First-principles data

Q: What does optB88-vdW//rev-vdW-DF2 give for CH3CH2I adsorbate on Ru(0001) predosed with 1.3 dmbd per square nanometre (1.59 nm² cell, dmbd: 2,3-dimethylbutadiene) (remark: the same calculation in rev-vdW-DF2 missed its lab check on clean surfaces; the clean surface's cell may differ in width)?
A: The change in adsorption energy from the clean surface (positive if weaker) is 0.11 eV.

Task: estimate the r²SCAN+rVV10//rev-vdW-DF2 result for adsorbed SiH2I on Si-terminated Mo3Si(110) carrying 7.4 pre-adsorbed Br per nm² (surface cell area 1.35 nm²) (remark: the same calculation in rev-vdW-DF2 missed its lab check on clean surfaces; the layer rearranges into a higher form than its reference, and a lower one may exist; an adsorbed state may be short-lived).
Answer: change in adsorption energy from the clean surface (positive if weaker) 1.51 eV

Q: What does RPBE//rev-vdW-DF2 give for CH2 adsorbed on Mo(110) precovered with 1.7 C6H6 per nm² (1.75 nm² cell) (remark: the same calculation in rev-vdW-DF2 missed its lab check on clean surfaces; the clean surface's cell may differ in width)?
A: The change in adsorption energy from the clean surface (positive if weaker) is 0.12 eV.

Task: estimate the rev-vdW-DF2 result for NO adsorbed on Rh(111) precovered with 1.9 (EtCp) per nm² (1.57 nm² cell) (remark: this method missed its lab check on clean surfaces; the clean surface's cell may differ in width).
Answer: change in adsorption energy from the clean surface (positive if weaker) -0.14 eV